Calculated properties

| Formula | Symmetry | System | Method | Remark | Result |
|---|---|---|---|---|---|
| RuMoBaAs₂ | I4̄m2, tetragonal | - | SevenNet-0 (machine-learned potential) | - | bulk modulus K 61 GPa |
| BiIr₄Hf₄Sb₃ | P4̄3m, cubic | - | DFT (PBEsol) | doubtful | mean high-frequency relative permittivity 17.12; direction-averaged n(0) 4.138 |
| Zn₂Au₂YMg | P3̄m1, trigonal | - | HSE12 | - | calculated band gap 0.00 eV |
| W₃TaB₄ | Pmm2, orthorhombic | - | GAM | - | calculated band gap 0.00 eV |
| W5Mo4 | I4/mmm | -2% biaxial strain in the (100) plane | EAM (force field) | - | volume 15.5 A^3/atom |
| LiCu3TiTe4 | P-43m | +4.5% biaxial strain in the (111) plane | rSCAN | - | calculated minimum direct energy gap 1.492 eV |
| BaVZnF6 | P312 | - | DFT (PBEsol) | - | enthalpy of formation -2.86 eV atom⁻¹ |
| In₂BiRbI₆ | R3, rhombohedral | - | DFT (r2SCAN) | - | electron effective mass m* 1.47 m_0 |
| Ir₂CuRu | Fm3̄m, cubic | - | DFT (r2SCAN) | - | crystallographic density D_x 16.27 g cm⁻³; mean nearest-neighbour (NN) spacing 2.630 angstrom; a 6.075 angstrom; average distance from the Ir site to its 8 nearest neighbors 2.630 angstrom |
| Rb2LaBiTe3S | Pm | - | PET-OMAD-S (machine-learned potential) | - | volume 36.4 A^3/atom |
| MoO₂I₂ | C2/c, monoclinic | at 4 GPa | r2SCAN+rVV10 | doubtful: two programs disagree under rVV10 | minimum first-shell distance around O 1.734 angstrom |
| BiZrSc | P4/nmm, tetragonal | - | hybrid DFT (HSE06) | - | lowest zone-centre optic mode frequency (negative when imaginary) 66.54 cm⁻¹ |